Compound, Space group, Case, Method, Remark, Result
EtCp adsorbed on Ir(100), -, -, RPBE//rev-vdW-DF2, the same calculation in rev-vdW-DF2 missed its lab check, formation energy (against CH4(g) and H2(g)) 6.40 eV
cubic niobium metal (Nb), "Im3̄m, cubic", "freestanding 0.7-nm-thick (110)-oriented thin film, 3 atomic layers thick, top surface covered by an ordered hydrogen overlayer at 6.4 atoms nm⁻²", PBEsol on rescaled r²SCAN geometries, not checked against measurements, "adsorption energy per H atom (against ½ H2, negative if bound, without zero-point energy) -1.04 eV"
amorphous indium gallium zinc oxide with an atomic ratio of In:Ga:Zn = 5:1:6, -, "Ga atom (bonded to 4 O; 3.84 Å from the defect) at an O vacancy (charge +2; the missing O was bonded to 2 In and 2 Zn; nearest metals Zn at 2.2 Å, In at 2.2 Å, Zn at 2.6 Å, In at 2.6 Å and Ga at 3.3 Å)", LAK on r²SCAN geometries, such values missed their lab check; a learned potential made the glass, quadrupole coupling C_Q of ⁷¹Ga -7.8 MHz
single Sb adatom on the Mo(211) surface, -, -, r²SCAN+rVV10, the slab's magnetism may be an artefact, distance to the nearest Mo atom (at the easiest hop's saddle) 2.78 Å; height above the clean surface's outermost atom (at the easiest hop's saddle) 1.58 Å; Bader charge (at the easiest hop's saddle) -0.47 e; magnitude of its Hirshfeld spin moment (at the easiest hop's saddle) 0.01 μB
rhombohedral LAO, -, "Sr-Hf pair (Sr_La–Hf_Al), energetically preferred configuration in each charge state", HSE06, "rough, as the host's stress is far from linear; not checked against measurements", "relaxation volume (charge +2, Fermi level at the valence band top) 17.8 Å³; relaxation volume (charge +2, Fermi level at the conduction band bottom) 14.8 Å³"
tetragonal TiAlN₂ (titanium aluminum nitride), "I4₁/amd, tetragonal", "Ga-for-N substitution, ordered phase of the alloy", r2SCAN, not checked against measurements, solution energy (against bulk Ga and N2) 9.81 eV
V_O in amorphous In-Al-O (In:Al = 2:1 at. ratio), -, "site mean, E_F set to the CBM, μ = ½E(O₂)", r2SCAN, a learned potential made the glass; not checked against measurements, formation energy (charge +2) 3.04 eV
hexagonal lanthana, "P3̄m1, trigonal", "C-for-O substitution, net magnetization 1 μB (q = +5), 0 μB (q = +4), metastable geometry for q = +4", r2SCAN, one charge is never the lowest (negative U); an unsure charge correction; this method missed its lab check, transition level above valence band (+5/+4) 1.76 eV; transition level below conduction band (+5/+4) 2.46 eV
amorphous In-Ga-Zn oxide (In:Ga:Zn = 3:2:1), -, "O atom (bonded to 2 In, 1 Ga and 1 Zn; 3.63 Å from the defect) at interstitial H (charge -1; as a hydroxyl; nearest metals In at 2.6 Å, In at 2.6 Å, Ga at 2.7 Å, In at 2.7 Å and Ga at 3.0 Å)", LAK on r²SCAN geometries, "such values missed their lab check; a learned potential made the glass; it may ionize in a larger cell; metals trap two of the electrons, and in HSE06 such forms are almost never as stable as charge +1", quadrupole coupling C_Q of ¹⁷O -2.43 MHz
polar orthorhombic (Pca21) ZrO₂ with Ge on 6.25% of the cation sites and Ce on 6.25% of the cation sites, -, "relaxed lattice parameters and positions (zero stress), one Zr₂₈Ge₂Ce₂O₆₄ SQS, no configurational averaging", r²SCAN+rVV10, -, volume per cation site 34.33 Å³; mean polar displacement of the anions from their fluorite sites 0.215 Å
amorphous In-Zn oxide (In:Zn = 5:1), -, "In atom (bonded to 5 O and 1 H; to 6 O without the defect; 2.03 Å from the defect) at interstitial H (charge -1; as H on metal; nearest metals In at 1.9 Å, In at 2.0 Å, Zn at 2.7 Å, In at 2.9 Å and In at 3.5 Å)", r2SCAN, "not checked against measurements; a learned potential made the glass; usually not the lowest form at this charge; includes a lasting rearrangement of the glass; without the cell's charged background, about 0.2 eV higher per unit of positive charge; with the core hole its sign may differ", initial-state In 1s binding-energy shift (relative to its element's mean in the defect-free film) -0.46 eV; initial-state In 1s binding-energy shift (relative to the same atom without the defect) -0.10 eV
the reaction HCOOH* → CHOH* + O* on Rh(111) precovered with 1.9 (Cp) per nm², -, 1.57 nm² cell, optB88-vdW//rev-vdW-DF2, not checked against measurements; an adsorbed state may be short-lived, reaction energy (each species adsorbed separately) 0.17 eV
amorphous Ga-Zn mixed oxide with a molar Ga-to-Zn ratio of 1:1, -, "Ga atom (bonded to 4 O; 3.35 Å from the defect) at interstitial H (charge +1; as a hydroxyl; nearest metals Zn at 2.3 Å, Ga at 2.6 Å, Ga at 2.6 Å, Zn at 2.6 Å and Zn at 2.7 Å)", r2SCAN, "not checked against measurements; a learned potential made the glass; without the cell's charged background, about 0.2 eV higher per unit of positive charge; with the core hole its sign may differ", initial-state Ga 1s binding-energy shift (relative to its element's mean in the defect-free film) 0.27 eV; initial-state Ga 1s binding-energy shift (relative to the same atom without the defect) 0.07 eV
wurtzite gallium(III) nitride, -, "Ag interstitial defect, charge +1, atom: Ag with 5 N at 2.06 to 2.55 Å and 5 Ga at 2.29 to 2.57 Å, part of the defect", HSE06 ΔSCF on r²SCAN geometries, "such values missed their lab check, which had only other elements", core-level Ag 3d binding-energy shift (relative to Ag on Ga's site at charge -2) 3.51 eV
Si on Hf's site near the interface of Hf0.5Zr0.5O2/SiO2 on Si(001), -, "0.8 Å into the amorphous SiO2 from interface 2, the first interface of SiO2 with Hf0.5Zr0.5O2, at a site bonded to 5 O", r2SCAN, one site in one model; one charge is only metastable; includes a wider rearrangement of the stack; not converged with the cell's size; the same calculation in HSE06 missed its lab check, transition level above valence band of Si (0/-1) 2.04 eV; transition level above valence band of Si (0/-2) 1.37 eV
SiH₃CH₃* dissociation into SiH₂CH₃* and H* on the Si-terminated (112) surface of tetragonal MoSi₂ with 8.1 preadsorbed Cl atoms per nm², -, slab cell with a surface area of 1.24 nm², harmonic transition-state theory on RPBE//rev-vdW-DF2, "the layer has a lower arrangement that the search missed; the surface itself rearranges; the layer rearranges into a higher form than its reference, and a lower one may exist; may include a further rebuilding of the surface", "log10 of the reaction probability per collision from the gas (300 °C, if the layer doesn't block it) -27.0"
CH₂ adsorbed on the Ru(0001) surface with 2.5 preadsorbed acetylacetonate ligands per nm², -, "1.59 nm² cell, acac: acetylacetonate", optB88-vdW//rev-vdW-DF2, the same calculation in rev-vdW-DF2 missed its lab check on clean surfaces, formation energy (against CH4(g) and H2(g)) 0.71 eV
"intermediate 2 for H₃O⁺-promoted hydrolysis of the Si–N bond of SiF₃–NHSi(OH)₃, a cluster model of silicon nitride, in water", -, "3 further explicit waters, etchant at 1 mol/L, associative path; at this point: adduct", ωB97M-V/SMD//B3LYP-D4, -, Si-N Wiberg bond order (bond to the leaving group) 0.76; intrinsic atomic orbital charge on the central Si 1.97 e; intrinsic atomic orbital charge on the leaving N -1.22 e; Si-O Wiberg bond order (new bond) 0.65
Ta2AlC, P63/mmc, Sb migration by the interstitial mechanism, RPBE on r²SCAN geometries, not checked against measurements, migration barrier (within the (001) plane) 1.13 eV; upper bound on the migration barrier (in all three dimensions) 8.16 eV; solution energy at the highest saddle (against bulk Sb) 4.39 eV
tellurobismuthite (bismuth(III) telluride), -, "Cd-for-Bi substitution, each chemical potential set to the energy per atom of the pure element", rev-vdW-DF2 with HSE06 band edges, not checked against measurements, formation energy with Fermi level in mid gap 0.11 eV; most stable charge with Fermi level in mid gap -1 e
H-covered Si(001)-2×1 with unrebonded SB steps, -, "reaction BH3(g) + H* → BH2* + H2(g) (exchange with a surface group; the two bonds swap partners) at a surface Si atom at a step's edge, 4.73 nm² cell", HSE06-D3(BJ)//r²SCAN+rVV10, not checked against measurements; a higher saddle may lie on the way; the saddle covers only a later part of the step; the saddle covers only part of the step, reverse barrier (from the adsorbed products) 0.12 eV
amorphous SiO2 with 4.1 OH per nm², -, "band of the N-C stretch of CH2 bonded to C and N (mixed with the N-C stretch of CH3 bonded to N; the higher in wavenumber of 2 such; one mode per cell) at the reacting site before the step (O)2Hf(NEtMe)2* + H2O → (O)2Hf(NEtMe)(OH)* + HNEtMe (earlier: Hf(NEtMe)4 binds at O-H and loses NEtMe as HNEtMe, then the grafted group loses NEtMe as HNEtMe to another O-H), 1.5 nm² cell", PBEsol, "such values missed their lab check in r2SCAN+rVV10; one small patch, and a learned potential made the glass", harmonic wavenumber 1161 cm-1
alpha-aluminum oxide, -, "Cu-N pair (Cuᵢ–N_O), charge -1, spin 1/2, about C1 symmetry, nucleus: O with 4 Al at 1.81 to 2.08 Å and 1 Cu at 2.29 Å, 2.08 Å from the atom with the most spin", HSE06, this charge is never the stable one, principal ¹⁷O hyperfine value (smallest in size) -136 MHz; principal ¹⁷O hyperfine value (middle in size) -136 MHz; principal ¹⁷O hyperfine value (largest in size) -176 MHz; core-polarization part of the isotropic ¹⁷O hyperfine coupling 8.79 MHz
zincblende gallium(III) phosphide, -, Au-for-Ga substitution, r²SCAN with HSE06 band edges, "spin-orbit coupling matters here, and is left out; less sure for a partly filled d or f shell", transition level above valence band (0/-1) 0.70 eV; transition level below conduction band (0/-1) 1.56 eV; transition level above valence band (-1/-2) 1.24 eV; transition level below conduction band (-1/-2) 1.02 eV
a single Mn adatom at a B step (with a triangular microfacet) of Os(0001), -, -, r²SCAN+rVV10, this method missed its lab check on barriers, "hopping barrier on the upper terrace 0.206 eV; hopping barrier along the step's foot 0.264 eV; barrier for descending the step by a hop, from its upper edge 0.562 eV; Ehrlich-Schwoebel barrier by a hop (descent saddle less terrace saddle) 0.483 eV"
"ZrO₂(1̄11) (monoclinic, clean surface)", -, "Cl atom (in Cl3Ge; bonded to Ge, and to Zr of the surface; one of 2 alike) of reacted GeCl4 (split into Cl3Ge (on O and Zr) and Cl (on Zr)), surface coverage 0.75 nm⁻²", r²SCAN ΔSCF on r²SCAN+rVV10 geometries, not checked against measurements; other products may be lower, core-level Cl 2p3/2 binding-energy shift (relative to Cl bonded to Ge in gaseous GeCl4) -1.15 eV; initial-state part of the Cl 2p3/2 shift (relative to Cl bonded to Ge in gaseous GeCl4) 0.12 eV; final-state (screening) part of the Cl 2p3/2 shift (relative to Cl bonded to Ge in gaseous GeCl4) -1.27 eV
amorphous-phase CaMgSi₂O₆, -, "reaction Mg-O + NH3 → Mg-NH2 + H-O of one molecule with one Mg-O bond, at one 2.19 Å bond picked as typical, with the attacked Mg bonded to 6 O, and the leaving O to 1 Si, 2 Mg and 1 Ca at angles of 93°, 113° and 138° to the bond", r²SCAN+rVV10, this method missed its lab check on reaction energies; a learned potential made the glass; other bonds change too; the search is unsure in glasses with a metal, "free energy of reaction (each gas at 1 bar, 25 °C) 2.05 eV; free energy of reaction (each gas at 1 bar, 400 °C) 2.70 eV; free energy of reaction (each gas at 1 bar, 900 °C) 3.52 eV"
amorphous HfO₂ with 6.7 F atoms/nm², -, "O atom (bonded to C, and to Hf of the surface; accepting an H bond from O) of intact adsorbed acetylacetone (enol), surface coverage 0.84 nm⁻²", r²SCAN ΔSCF on r²SCAN+rVV10 geometries, "not checked against measurements; one small patch, and a learned potential made the glass; the surface is metastable, as it has a lower form", core-level O 1s binding-energy shift (relative to O bonded to C in gaseous Hacac) 1.19 eV; initial-state part of the O 1s shift (relative to O bonded to C in gaseous Hacac) 2.44 eV; final-state (screening) part of the O 1s shift (relative to O bonded to C in gaseous Hacac) -1.25 eV
HfZrO4, P21, "Li on Hf's site, an ordered alloy", DD-RSH-CAM, this charge state isn't settled, "distance from the Li atom to its nearest neighbour, O (charge +3) 1.85 Å; displacement of the Li atom from the lattice site (charge +3) 0.68 Å; distance from the Li atom to its nearest neighbour, O (charge +2) 1.88 Å; displacement of the Li atom from the lattice site (charge +2) 0.79 Å"
amorphous In-Ga oxide (In:Ga = 3:1), -, "O atom (bonded to 3 In; 3.77 Å from the defect) at an O vacancy (charge 0; the missing O was bonded to 3 In and 1 Ga; nearest metals In at 1.7 Å, In at 2.0 Å, Ga at 2.4 Å, In at 2.7 Å and In at 3.6 Å)", r2SCAN, not checked against measurements; a learned potential made the glass; with the core hole its sign may differ, initial-state O 1s binding-energy shift (relative to its element's mean in the defect-free film) -0.10 eV; initial-state O 1s binding-energy shift (relative to the same atom without the defect) 0.00 eV
an O vacancy near the interface of Al2O3 on Al0.25Ga0.75N(0001), -, "2.7 Å into the amorphous Al2O3 from interface 1, the Ga face, (0001), of Al0.25Ga0.75N against Al2O3, total charge +2, reaction: H in the O vacancy + H on a nearby anion → the vacancy + H2", HSE06, one path at one site in one model; the products have a lower arrangement; not checked against measurements, reverse barrier 0.60 eV; reaction energy (final less initial state) 0.57 eV
alpha-quartz GeO2, P3121, "Al on Ge's site next to Si on Ge's site, charge -1, C1 symmetry, atom: the defect's Al, with 4 O as neighbours", r2SCAN, -, "on-site force constant (stiffest axis, with all other atoms held) 32.6 eV/Å²; on-site force constant (middle axis, with all other atoms held) 27.2 eV/Å²; on-site force constant (softest axis, with all other atoms held) 26.6 eV/Å²"